At the HSE06 ΔSCF on r2SCAN+rVV10 geometries level, an O atom (bonded to H and C, and to La of the surface; donating an H bond to O) of intact adsorbed MeOH on bare (0001)-oriented slab of hexagonal La₂O₃ (θ = 0.83 nm⁻²) (remark: its lab check passed, but had no case like this; the substrate's O line converged slowly; at best metastable, as a reacted form is lower; a little less sure, as it converged slowly) shows an O 1s CLS relative to the substrate component of 3.99 eV.
According to HSE06 on r2SCAN geometries, an In atom (bonded to 5 O; 3.72 Å from the defect) at an O vacancy (charge +2; the missing O was bonded to 3 In; nearest metals In at 1.9 Å, In at 2.1 Å, In at 3.0 Å, In at 3.6 Å and In at 3.7 Å) in amorphous In-Zn oxide (In:Zn = 5:1) (remark: such values missed their lab check, which had only other elements; a learned potential made the glass; includes a lasting rearrangement of the glass) has a QCC C_Q for In-115 of 154 MHz.
At the transition-state theory on RPBE with r2SCAN+rVV10's prefactor level, a hydrogen adatom on magnesium (0001) (remark: the same calculation in r2SCAN+rVV10 missed its lab check on barriers) shows a rate constant k_hop(25 °C) per path, easiest direction of 3.1e+10 s⁻¹, a rate constant k_hop(100 °C) per path, easiest direction of 1.1e+11 s⁻¹ and a rate constant k_hop(250 °C) per path, easiest direction of 4.3e+11 s⁻¹.
According to r2SCAN+rVV10, the etch step (*Ge)2(*GeH)Ge(SH) + HF(g) → (*Ge)(*GeH)GeF(SH) + *GeH (HF breaking the Ge-Ge back bond) on Ge(100)-(2×1), with one SH and one H on each dimer, and every SH on the same side of the row (at a site where one Ge atom starts bonded to S at 2.26, Ge at 2.45, Ge at 2.46, Ge at 2.50 Å, 1.28 nm² cell) has a Ge-F separation at the saddle point (bond formed in the reaction) of 2.10 angstrom, a Ge-H separation at the saddle point (bond formed in the reaction) of 1.88 angstrom, a r(F-H) at the TS, bond broken of 1.08 angstrom, a Ge···Ge separation in the transition state, a bond that is broken of 3.22 angstrom and a lower bound on the magnitude of the transition-state imaginary frequency of 297 cm⁻¹.
According to PBEsol ΔSCF on r2SCAN+rVV10 geometries, an O atom (bonded to H and C, and to Ga of the surface) of intact adsorbed iPrOH on clean GaAs(110) surface (θ = 0.74 nm⁻²) (remark: its lab check passed, but had no case like this) has an O 1s binding energy (referenced to the vacuum level of the adsorbate-free surface, calibrated to one measured line) of 538.19 eV.
At the r²SCAN level, a sulfur dopant on an oxygen site (S_O) in ordered Mg₀.₅Zn₀.₅O in Pmc2₁ (ordered alloy, 2a site coordinated by 2 Mg and 2 Zn at an average distance of 1.98 Å) shows a number of unpaired electrons per defect of charge +2 of 0.0, a number of unpaired electrons per defect of charge +1 of 1, a number of unpaired electrons per defect of charge 0 of 0.0 and an on-site magnetic moment of S in the +1 charge state, integrated over the PAW sphere of 0.22 Bohr magnetons.
At the PBEsol on rescaled r2SCAN geometries level, interstitial argon diffusion in TaN in P6̄m2 (in its equilibrium configuration Ar kicks out a host N atom and occupies its site) (remark: not checked against measurements; the small cell strains the interstitial, raising its energy; a lower, broken-up form of the interstitial isn't counted; the small cell strains the saddle, raising its energy; a lower path may have been missed; reaching this path from the most stable site may cost more) shows a migration energy for three-dimensional diffusion excluding zero-point energy of 2.75 eV and a migration energy Em for three-dimensional diffusion including r2SCAN ZPE of 2.74 eV.
According to PBEsol on rescaled r2SCAN geometries, cleavage through a sheet of Cr on Mo sites in the (100) plane of Mo in Im-3m (2.52 Cr per nm² or 1 per 4 primitive cells of the plane, neutral cell, cut between atomic planes 1.58 Å apart) (remark: not checked against measurements; may be of another magnetic state) has a W_sep(with Cr) − W_sep(pure) per Cr atom for rigid cleavage of -0.50 eV, a maximum traction under rigid separation (estimated at the r2SCAN peak-traction opening) of 42.1 GPa and a relative change in peak traction compared with the pure crystal, estimated at the r2SCAN peak opening of -0.2 %.